Task: estimate the rev-vdW-DF2 result for the reaction IrH(CO)2* → IrH(CO)* + CO* on Ir(111).
Answer: Ir-C distance in the transition state (breaking bond) 2.51 Å, magnitude of the transition state's imaginary frequency (rigid slab) 73 cm-1, net Bader charge on the adsorbate in the transition state -0.10 e and zero-point correction to the forward barrier -0.02 eV